HSE06 on r2SCAN+rVV10 geometries predicts that Zn/W co-substituted Pca2₁ Hf0.5Zr0.5O2 (Zn on 3.12% of cation sites, W on 3.12% of cation sites) (stress-free, one quasi-random Hf15Zr15ZnWO64 cell) (remark: not checked against measurements) has a calculated bandgap (counting any defect levels) of 3.88 eV.

HSE06 on r2SCAN+rVV10 geometries predicts that Ca/Ta co-substituted Pca2₁ HfO2 (Ca on 3.12% of cation sites, Ta on 6.25% of cation sites) (stress-free, one quasi-random Hf29Ta2CaO64 cell) (remark: not checked against measurements) has a calculated bandgap (counting any defect levels) of 5.33 eV.

HSE06 on r2SCAN+rVV10 geometries gives a bilayer of α-In2Se3-type Ga2Te3 (fourfold side up) on α-In2Se3-type Ga2Te3 (fourfold side down) in AbBcA BaCcB stacking (sites lettered from the bottom, anions in capitals) (remark: not checked against measurements; a layer's own planes slip at some shifts, so it may keep its form only by symmetry) a calculated bandgap of 0.58 eV.

HSE06 on r2SCAN+rVV10 geometries predicts that monoclinic (P21/c) ZrO2 with Y on 3.12% of cation sites and H on 1.56% of anion sites (stress-free, one quasi-random Zr31YO63H cell) (remark: not checked against measurements) has a calculated bandgap (counting any defect levels) of 5.26 eV.

HSE06 on r2SCAN+rVV10 geometries gives Y/Ta co-substituted Pca2₁ Hf0.5Zr0.5O2 (Y on 6.25% of cation sites, Ta on 6.25% of cation sites) (clamped to the polar phase's (001) plane at +2% biaxial strain, in its own lowest orientation, one quasi-random Hf14Zr14Y2Ta2O64 cell) (remark: not checked against measurements) a calculated bandgap (counting any defect levels) of 5.33 eV.

HSE06 on r2SCAN+rVV10 geometries gives HfO2 with the monoclinic P21/c structure and dual cation substitution by Y (12.5%) and Mo (6.25%) (stress-free, one quasi-random Hf26Y4Mo2O64 cell) (remark: not checked against measurements) a calculated bandgap (counting any defect levels) of 2.94 eV.

DFT (LDA) predicts that Mg/Zr co-substituted AlN in the layered hexagonal phase, kept flat, with cation-site fractions of 16.7% and 16.7%, respectively (clamped to the wurtzite phase's (0001) plane at +2% biaxial strain, one quasi-random Al32Mg8Zr8N48 cell) (remark: the same calculation in HSE06 missed its lab check) has a calculated bandgap (counting any defect levels) of 0.62 eV.

HSE06 on r2SCAN+rVV10 geometries predicts that ferroelectric ZrO2 (space group Pca2_1) with aluminum on 12.5% of the cation sites filling contiguous a-normal cation layers in succession and compensated by vacancies on 3.12% of the oxygen sites (stress-free, Zr28Al4O62 cell, uniform polarization reversal with oxygen crossing the cation planes, through Pbcm) (remark: the polar phase is strongly distorted) has a calculated bandgap (at the transition state) of 4.32 eV.

DFT-HSE06 gives ZrO2 with the monoclinic P21/c structure and dual cation substitution by Sc (6.25%) and W (3.12%) (stress-free, one quasi-random Zr29Sc2WO64 cell) (remark: not checked against measurements) a calculated bandgap (counting any defect levels) of 4.01 eV.

DFT (LDA) predicts that Pca2₁ Hf0.25Zr0.75O2 with 12.5% Sc on cation sites, compensated by vacancies on 3.12% of O sites (stress-free, one quasi-random Zr21Hf7Sc4O62 cell) (remark: not checked against measurements) has a calculated bandgap (counting any defect levels) of 3.68 eV.

HSE06 on r2SCAN+rVV10 geometries predicts that Ca-Sn co-doped wurtzite AlN with 8.33% Ca and 8.33% Sn on the cation sites (stress-free, one quasi-random Al40Ca4Sn4N48 cell, lowest unconstrained path found for polarization reversal in 48 formula units) has a calculated bandgap (at the transition state) of 3.38 eV.

DFT-PBEsol gives rocksalt-structured AlN with 4.17% of its cation sites taken by Li and 8.33% by Hf (stress-free, one quasi-random Al42Hf4Li2N48 cell) (remark: the same calculation in HSE06 missed its lab check) a calculated bandgap (counting any defect levels) of 1.95 eV.